DFT results

pair of neutral V and W atoms in vacuum, lowest-lying state found, classical elastic scattering, repulsive part of the interaction, V initially at rest, vs. W lab kinetic energy / scalar-relativistic r2SCAN (remark: not checked against measurements) / stopping cross section due to elastic nuclear collisions at 461 eV 598 eV Å² / stopping cross section due to elastic nuclear collisions at 1383 eV 1200 eV Å² / stopping cross section due to elastic nuclear collisions at 4609 eV 2340 eV Å² / stopping cross section due to elastic nuclear collisions at 13827 eV 3810 eV Å²
pair of neutral Ne and Ru atoms in vacuum, lowest-lying state found, classical elastic scattering, repulsive part of the interaction, Ru initially at rest, vs. Ne lab kinetic energy / scalar-relativistic r2SCAN (remark: not checked against measurements) / stopping cross section due to elastic nuclear collisions at 120 eV 104 eV Å² / stopping cross section due to elastic nuclear collisions at 360 eV 180 eV Å² / stopping cross section due to elastic nuclear collisions at 1200 eV 305 eV Å² / stopping cross section due to elastic nuclear collisions at 3599 eV 429 eV Å²